DFT results

rMS-RPBEl run on BaPdSbO6 (space group P312) finished: energy of formation = -1.26 eV per atom
PET-OMAD-S (machine-learned potential) run on Ca4NPTe (space group Cmcm) finished: energy of formation = -1.28 eV per atom
r2SCAN+SOC run on Zn2AuY3 (space group P-3m1) finished: energy of formation = -0.60 eV per atom
r2SCAN+D3(BJ) run on TiLi2I6 (space group R-3) finished: energy of formation = -1.33 eV per atom